Calculated properties

Compound; Symmetry; Theory; Result
La6CP2; P2_1/c, no. 14; r2SCAN+rVV10; "EFG tensor eigenvalue V_zz for C 0.36 ×10²¹ V/m²; quadrupole asymmetry parameter for carbon 0.55; EFG tensor eigenvalue V_zz for P -1.88 ×10²¹ V/m²; quadrupole asymmetry parameter for phosphorus 0.27"
Hf4CP2N; P-3m1, no. 164; DFT-r2SCAN; "EFG tensor eigenvalue V_zz for C 0.34 ×10²¹ V/m²; quadrupole asymmetry parameter for carbon 0.00; EFG tensor eigenvalue V_zz for P 0.19 ×10²¹ V/m²; quadrupole asymmetry parameter for phosphorus 0.00; EFG tensor eigenvalue V_zz for N -0.33 ×10²¹ V/m²; quadrupole asymmetry parameter for nitrogen 0.00"
Li4Au2InAl; P-4m2, no. 115; DFT-r2SCAN; "EFG tensor eigenvalue V_zz for In -1.95 ×10²¹ V/m²; quadrupole asymmetry parameter for indium 0.00; magnitude of the In quadrupole coupling constant 36.4 MHz; highest In NQR frequency 6.07 MHz; EFG tensor eigenvalue V_zz for Al 0.34 ×10²¹ V/m²; quadrupole asymmetry parameter for aluminum 0.00"
Rh2TiIn; P4/mmm, no. 123; DFT-r2SCAN; "EFG tensor eigenvalue V_zz for In -8.00 ×10²¹ V/m²; quadrupole asymmetry parameter for indium 0.00; magnitude of the In quadrupole coupling constant 149 MHz; highest In NQR frequency 24.9 MHz"
Hf2Pd9Sb; P4/mmm, no. 123; DFT-r2SCAN; "EFG tensor eigenvalue V_zz for Hf -1.11 ×10²¹ V/m²; quadrupole asymmetry parameter for hafnium 0.00; magnitude of the Hf quadrupole coupling constant 90.8 MHz; highest Hf NQR frequency 19.5 MHz; EFG tensor eigenvalue V_zz for Sb 5.76 ×10²¹ V/m²; quadrupole asymmetry parameter for antimony 0.00"
TlCr2SnO8; C2/m; r2SCAN+U; "EFG tensor eigenvalue V_zz for Sn 1.60 ×10²¹ V/m²; quadrupole asymmetry parameter for tin 0.24"
Sc4ZnC2Bi; P-6m2; DFT-r2SCAN; "EFG tensor eigenvalue V_zz for Zn -3.52 ×10²¹ V/m²; quadrupole asymmetry parameter for zinc 0.00; magnitude of the Zn quadrupole coupling constant 10.4 MHz; highest Zn NQR frequency 3.11 MHz; EFG tensor eigenvalue V_zz for C 0.56 ×10²¹ V/m²; quadrupole asymmetry parameter for carbon 0.00"
C12H14Cl2I4N2Pb; P2_1/c, no. 14; r2SCAN+rVV10; "EFG tensor eigenvalue V_zz for N 1.80 ×10²¹ V/m²; quadrupole asymmetry parameter for nitrogen 0.25; magnitude of the N quadrupole coupling constant 0.888 MHz; highest N NQR frequency 0.721 MHz; EFG tensor eigenvalue V_zz for Pb -11.1 ×10²¹ V/m²; quadrupole asymmetry parameter for lead 0.74"
ScCoAs2; P4/nmm, no. 129; DFT-r2SCAN; "EFG tensor eigenvalue V_zz for Sc -1.45 ×10²¹ V/m²; quadrupole asymmetry parameter for scandium 0.00; magnitude of the Sc quadrupole coupling constant 7.69 MHz; highest Sc NQR frequency 1.65 MHz; EFG tensor eigenvalue V_zz for Co -0.10 ×10²¹ V/m²; quadrupole asymmetry parameter for cobalt 0.00"
FrSrSb; P4/nmm, no. 129; r2SCAN+rVV10; "EFG tensor eigenvalue V_zz for Fr -1.60 ×10²¹ V/m²; quadrupole asymmetry parameter for francium 0.00; EFG tensor eigenvalue V_zz for Sr 3.41 ×10²¹ V/m²; quadrupole asymmetry parameter for strontium 0.00; magnitude of the Sr quadrupole coupling constant 25.1 MHz; highest Sr NQR frequency 4.19 MHz"
Na2LuMoO4(PO4); Ibca; DFT-r2SCAN; "EFG tensor eigenvalue V_zz for P 1.50 ×10²¹ V/m²; quadrupole asymmetry parameter for phosphorus 0.26"
BaAgMgF7; P21/c; DFT-r2SCAN; "EFG tensor eigenvalue V_zz for Ag -2.25 ×10²¹ V/m²; quadrupole asymmetry parameter for silver 0.21; EFG tensor eigenvalue V_zz for Ba -4.91 ×10²¹ V/m²; quadrupole asymmetry parameter for barium 0.99; magnitude of the Ba quadrupole coupling constant 28.0 MHz; highest Ba NQR frequency 16.1 MHz"